Simulation summary

[PBEsol + Landauer transport] magnesium at the Σ5 [001](210) symmetrical tilt grain boundary in fcc aluminum, substituting for Al, 5.61 solute atoms per nm² (remark: the same calculation in r2SCAN missed its lab check on pure metals' clean boundaries; may not be converged): specific resistance added to the clean boundary's = 0.245 fΩ m², specific resistance = 0.631 fΩ m², mean electron reflection probability = 48.5 %, Landauer conductance per area = 0.7692 ×10¹⁵ S/m²
[LAK + Landauer transport] O at the Σ3 (112)[1-10] symmetric tilt grain boundary (coherent twin) in bcc W, interstitial, 8.13 solute atoms per nm² (remark: the same calculation in r2SCAN missed its lab check on pure metals' clean boundaries; may not be converged): specific resistance added to the clean boundary's = 0.6 fΩ m², specific resistance = 1.71 fΩ m², mean electron reflection probability = 55.6 %, Landauer conductance per area = 0.3250 ×10¹⁵ S/m²
[PBEsol + Landauer transport] Ag substituting for Al at the Σ3 (111)[1-10] symmetric tilt grain boundary in CsCl-type RuAl, 6.49 solute atoms per nm² (remark: the same calculation in r2SCAN missed its lab check on pure metals' clean boundaries; may not be converged): specific resistance added to the clean boundary's = -0.68 fΩ m², specific resistance = 0.813 fΩ m², mean electron reflection probability = 53.0 %, Landauer conductance per area = 0.6519 ×10¹⁵ S/m²
[PBEsol + Landauer transport] bcc Mo Σ17(530)/[001] symmetric tilt GB with Mn solute atoms, substituting for Mo, 1.15 solute atoms per nm² (remark: the same calculation in r2SCAN missed its lab check on pure metals' clean boundaries; what a magnetic solute adds depends strongly on the functional; the functionals differ on the solute's moment; may not be converged): specific resistance added to the clean boundary's = -0.033 fΩ m², specific resistance = 0.778 fΩ m², mean electron reflection probability = 49.0 %, Landauer conductance per area = 0.6299 ×10¹⁵ S/m²
[LAK + Landauer transport] N at the Σ11 STGB (boundary plane (332), tilt axis [1-10]) in fcc Cu, interstitial, 0.83 solute atoms per nm² (remark: the same calculation in r2SCAN missed its lab check on pure metals' clean boundaries; may not be converged): specific resistance added to the clean boundary's = 0.098 fΩ m², specific resistance = 0.284 fΩ m², mean electron reflection probability = 24.2 %, Landauer conductance per area = 0.8494 ×10¹⁵ S/m²
[LAK + Landauer transport] W at the Σ5 (001) twist grain boundary in fcc Rh, substituting for Rh, 2.77 solute atoms per nm² (remark: the same calculation in r2SCAN missed its lab check on pure metals' clean boundaries; the solute changed the boundary's structure; may not be converged): specific resistance added to the clean boundary's = 0.099 fΩ m², specific resistance = 0.474 fΩ m², mean electron reflection probability = 53.2 %, Landauer conductance per area = 1.122 ×10¹⁵ S/m²
[PBEsol + Landauer transport] Ta substituting for Ni at the Σ3 (111)[1-10] symmetric tilt grain boundary in CsCl-type NiAl, 1.76 solute atoms per nm² (remark: the same calculation in r2SCAN missed its lab check on pure metals' clean boundaries; may not be converged): specific resistance added to the clean boundary's = 0.724 fΩ m², specific resistance = 1.40 fΩ m², mean electron reflection probability = 60.3 %, Landauer conductance per area = 0.4299 ×10¹⁵ S/m²
[LAK + Landauer transport] fluorine-containing Σ = 3 (111)[1-10] symmetrical tilt (coherent twin) boundary in face-centred cubic Ir, substituting for Ir, 1.3 solute atoms per nm² (remark: the same calculation in r2SCAN missed its lab check on pure metals' clean boundaries; may not be converged): specific resistance added to the clean boundary's = 0.138 fΩ m², specific resistance = 0.238 fΩ m², mean electron reflection probability = 30.7 %, Landauer conductance per area = 1.290 ×10¹⁵ S/m²
[PBEsol + Landauer transport] Ti substituting for Al at the Σ5 (310)[001] symmetric tilt grain boundary in θ-CuAl2, 1.1 solute atoms per nm² (remark: the same calculation in r2SCAN missed its lab check on pure metals' clean boundaries; may include another fault beside the boundary; may not be converged): specific resistance added to the clean boundary's = 0.176 fΩ m², specific resistance = 0.623 fΩ m², mean electron reflection probability = 37.3 %, Landauer conductance per area = 0.5993 ×10¹⁵ S/m²
[PBEsol + Landauer transport] Ta substituting for Ti at the (131) twin boundary in C54 TiSi2, 2.74 solute atoms per nm², with a the shortest axis and c the longest (remark: the same calculation in r2SCAN missed its lab check on pure metals' clean boundaries; the solute hardly binds there; the solute's site lies off the boundary plane; may not be converged): specific resistance added to the clean boundary's = 0.1 fΩ m², specific resistance = 2.02 fΩ m², mean electron reflection probability = 55.7 %, Landauer conductance per area = 0.2757 ×10¹⁵ S/m²
[PBEsol + Landauer transport] Cl replacing Al at the Σ = 3 (112)[1-10] symmetrical tilt grain boundary in Cu3Au-type Al3Sc, 0.61 solute atoms per nm² (remark: the same calculation in r2SCAN missed its lab check on pure metals' clean boundaries; may not be converged): specific resistance added to the clean boundary's = 0.1 fΩ m², specific resistance = 1.83 fΩ m², mean electron reflection probability = 50.9 %, Landauer conductance per area = 0.2773 ×10¹⁵ S/m²
[LDA + Landauer transport] MnP-type NiSi (101) twin boundary with Mn in place of Ni, 0.99 solute atoms per nm² (remark: the same calculation in r2SCAN missed its lab check on pure metals' clean boundaries; a lower structure may exist; the solute hardly binds there; the solute's site lies off the boundary plane; the functionals differ widely on the added resistance; what a magnetic solute adds depends strongly on the functional; may not be converged): specific resistance added to the clean boundary's = -0.050 fΩ m², specific resistance = 1.53 fΩ m², mean electron reflection probability = 49.2 %, Landauer conductance per area = 0.3223 ×10¹⁵ S/m²
[LAK + Landauer transport] Mg at the symmetric tilt GB in hcp Ru with boundary plane (11-21) and tilt axis [1-100], substituting for Ru, 2.39 solute atoms per nm² (remark: the same calculation in r2SCAN missed its lab check on pure metals' clean boundaries; may not be converged): specific resistance added to the clean boundary's = 0.186 fΩ m², specific resistance = 0.584 fΩ m², mean electron reflection probability = 47.8 %, Landauer conductance per area = 0.8194 ×10¹⁵ S/m²
[r²SCAN + Landauer transport] fluorite CoSi2 Σ9 (221)[1-10] symmetric tilt grain boundary with Al replacing Si, 0.79 solute atoms per nm² (remark: this method missed its lab check on pure metals' clean boundaries; may not be converged): specific resistance added to the clean boundary's = -0.080 fΩ m², specific resistance = 1.90 fΩ m², mean electron reflection probability = 60.7 %, Landauer conductance per area = 0.3197 ×10¹⁵ S/m²